First-principles data

crystal & symmetry & case & method & remark & result \\
\hline
Fe$_{2}$Co & - & slab cut parallel to the (010) plane, ≈8-Å-thick layer, film plane {110} in the underlying cubic frame, outermost Fe exchanged for Ru & DFT-PBEsol & - & mean density of states in a window of roughly ±0.2 eV centred on E$_{F}$ 1.309 states/eV per atom; spin polarisation near the Fermi level -8.17 %; maximum spin magnetic moment on a single atom 2.332 μ_B \\
TaNbC2 & P-6m2 & - & DFT (r2SCAN) & - & mean density of states in a window of roughly ±0.2 eV centred on E$_{F}$ 0.770 states/eV per atom; mean Fermi velocity ⟨v$_{F}$⟩ 3.524 10⁵ m/s \\
Pd & - & (110) slab, 9.8 Å thick & DFT-PBEsol & - & mean density of states in a window of roughly ±0.2 eV centred on E$_{F}$ 2.384 states/eV per atom \\
MnCoPtNi & - & slab cut parallel to the (110) plane, ≈8-Å-thick layer with the outermost Mn substituted by Fe, indices in the ordered crystal's lattice basis & DFT-PBEsol & - & mean density of states in a window of roughly ±0.2 eV centred on E$_{F}$ 1.028 states/eV per atom; spin polarisation near the Fermi level -44.04 %; maximum spin magnetic moment on a single atom 3.074 μ_B \\
CaBGeP & P4/nmm & (100) slab, 8.0 Å thick & DFT (LDA) & doubtful & mean density of states in a window of roughly ±0.2 eV centred on E$_{F}$ 0.276 states/eV per atom \\
WMoO5 & Amm2 & (010) surface, 9.3 Å film & DFT-PBEsol & - & mean density of states in a window of roughly ±0.2 eV centred on E$_{F}$ 0.313 states/eV per atom \\
ZrPtSi$_{2}$ & Pmn2$_{1}$ & (010) slab, 11.5 Å thick & DFT (r2SCAN) & - & mean density of states in a window of roughly ±0.2 eV centred on E$_{F}$ 0.363 states/eV per atom \\
ZrVSi & P4/nmm & (001) surface, 14.5 Å film & DFT-PBEsol & - & mean density of states in a window of roughly ±0.2 eV centred on E$_{F}$ 0.872 states/eV per atom \\
CoNiGeSi & P2$_{1}$ & (100) slab, 13.7 Å thick & DFT-PBE & - & mean density of states in a window of roughly ±0.2 eV centred on E$_{F}$ 0.547 states/eV per atom \\
NbMoCN & P3m1 & (11$\bar{2}$0) slab, 5.9 Å thick & DFT (r2SCAN) & - & mean density of states in a window of roughly ±0.2 eV centred on E$_{F}$ 0.372 states/eV per atom \\
Co$_{3}$NiB$_{2}$ & Fmm2 & (110) slab, 3.6 Å thick & DFT-PBE & - & mean density of states in a window of roughly ±0.2 eV centred on E$_{F}$ 1.149 states/eV per atom; spin polarisation near the Fermi level -60.99 %; maximum spin magnetic moment on a single atom 1.442 μ_B \\
CoP & Pnma & (100) surface, 7.5 Å film & DFT (LDA) & - & mean density of states in a window of roughly ±0.2 eV centred on E$_{F}$ 0.617 states/eV per atom \\
WMo$_{4}$ & Fmmm & - & DFT-PBE & - & mean density of states in a window of roughly ±0.2 eV centred on E$_{F}$ 0.582 states/eV per atom \\
Ag$_{3}$Pd & Pm$\bar{3}$m & (111) slab, 11.8 Å thick & RPBE & doubtful & mean density of states in a window of roughly ±0.2 eV centred on E$_{F}$ 0.215 states/eV per atom \\
TiRh & P$\bar{6}$m2 & (11$\bar{2}$0) slab, 5.7 Å thick & DFT-PBE & - & mean density of states in a window of roughly ±0.2 eV centred on E$_{F}$ 1.055 states/eV per atom \\
Hf$_{2}$CN & R$\bar{3}$m & (10$\bar{1}$0) slab, 3.7 Å thick & DFT-PBEsol & - & mean density of states in a window of roughly ±0.2 eV centred on E$_{F}$ 0.597 states/eV per atom \\
Li$_{2}$PtGa & F$\bar{4}$3m & - & DFT-PBE & - & mean density of states in a window of roughly ±0.2 eV centred on E$_{F}$ 0.339 states/eV per atom; mean Fermi velocity ⟨v$_{F}$⟩ 8.627 10⁵ m/s \\
NbWMo & P3m1 & (11$\bar{2}$0) slab, 4.5 Å thick & DFT (r2SCAN) & - & mean density of states in a window of roughly ±0.2 eV centred on E$_{F}$ 1.040 states/eV per atom \\
NiAl$_{3}$ & P2$_{1}$/m & - & WC & - & mean density of states in a window of roughly ±0.2 eV centred on E$_{F}$ 0.392 states/eV per atom \\
SiO$_{2}$ & - & slab cut parallel to the (100) plane, ca. 10 Å thick, outermost oxygen exchanged for selenium & DFT-PBE & - & mean density of states in a window of roughly ±0.2 eV centred on E$_{F}$ 0.070 states/eV per atom \\
AlB2-type ScB$_{2}$ & - & (11$\bar{2}$0) slab, 7.8 Å thick & MS2 & - & mean density of states in a window of roughly ±0.2 eV centred on E$_{F}$ 0.349 states/eV per atom \\
TiNbO4 & Cmmm & (010) surface, 6.8 Å film & WC & - & mean density of states in a window of roughly ±0.2 eV centred on E$_{F}$ 0.687 states/eV per atom \\
TiNbCu$_{2}$ & P2/m & (100) slab, 4.8 Å thick & DFT (LDA) & - & mean density of states in a window of roughly ±0.2 eV centred on E$_{F}$ 1.397 states/eV per atom \\
TaWO$_{4}$ & I4$_{1}$md & (110) slab, 7.4 Å thick & DFT-PBEsol & - & mean density of states in a window of roughly ±0.2 eV centred on E$_{F}$ 0.233 states/eV per atom \\